formula	space group	system	theory	remark	result
Ti5Ta	P-62m	-	OFR2	-	density of states within about 0.2 eV of the Fermi level 1.417 states/eV per atom
WMoRu2	Pmmm	-	hybrid DFT (HSE06)	-	density of states within about 0.2 eV of the Fermi level 0.721 states/eV per atom; mean Fermi velocity 7.079 10⁵ m/s
Cu4Ni	I4/m, No. 87	+2.4% equibiaxial strain in (001)	DFT (r2SCAN)	-	density of states within about 0.2 eV of the Fermi level 0.416 states/eV per atom; energy relative to the unstrained cell 5.202 meV/atom; mean in-plane stress, positive in tension 2.900 GPa
HfTi3C2N2	Cmmm, No. 65	in the Ti3NbC2N2 lattice	r2SCAN-L	-	density of states within about 0.2 eV of the Fermi level 0.321 states/eV per atom
Ba2Sb	Fm-3m, No. 225	-	hybrid DFT (HSE06)	-	density of states within about 0.2 eV of the Fermi level 0.491 states/eV per atom; mean Fermi velocity 5.214 10⁵ m/s
Cu2Ti3	I4/mmm, No. 139	in the Zr3Cu2 lattice	DFT (PBEsol)	-	density of states within about 0.2 eV of the Fermi level 1.307 states/eV per atom
TiMo3C2Ge2	P3m1, No. 156	-	DFT (r2SCAN)	doubtful	density of states within about 0.2 eV of the Fermi level 0.420 states/eV per atom
SrCu2Ga	R-3m	-	DFT (LDA)	-	density of states within about 0.2 eV of the Fermi level 0.476 states/eV per atom; mean Fermi velocity 6.337 10⁵ m/s
ordered LaZn0.5Cd0.5	Pmm2, No. 25	in the La2ZnIn lattice	DFT (r2SCAN)	-	density of states within about 0.2 eV of the Fermi level 1.068 states/eV per atom; mean Fermi velocity 2.826 10⁵ m/s; Drude plasma energy (mean over directions) 3.477 eV; resistivity times mean free path, ρλ (mean over directions) 16.11 10⁻¹⁶ Ω m²
MgMn4Se2Te3	I-4m2	-	DFT (PBEsol)	-	density of states within about 0.2 eV of the Fermi level 0.388 states/eV per atom; spin polarisation near the Fermi level -62.54 %; largest spin moment on one atom 4.390 μB
Pd4Ta	I4/m, No. 87	-	AM05	-	density of states within about 0.2 eV of the Fermi level 0.833 states/eV per atom
HfScCu	P4/nmm	on the lattice of HfTiCu	vdW-DF2	-	density of states within about 0.2 eV of the Fermi level 1.008 states/eV per atom; spin polarisation near the Fermi level -12.57 %; largest spin moment on one atom 0.308 μB
TiRu5Si4	P4/mmm, No. 123	-	hybrid DFT (HSE06)	-	density of states within about 0.2 eV of the Fermi level 0.121 states/eV per atom
WTiNbSi6	P2, No. 3	-	hybrid DFT (HSE06)	-	density of states within about 0.2 eV of the Fermi level 0.270 states/eV per atom
CoFeTa4	I422, No. 97	-	DFT (r2SCAN)	-	density of states within about 0.2 eV of the Fermi level 0.944 states/eV per atom
GaMnO3	P6_3/mmc, No. 194	in the NiGaO3 lattice	DFT (r2SCAN)	-	density of states within about 0.2 eV of the Fermi level 0.253 states/eV per atom; spin polarisation near the Fermi level 100 %; largest spin moment on one atom 3.678 μB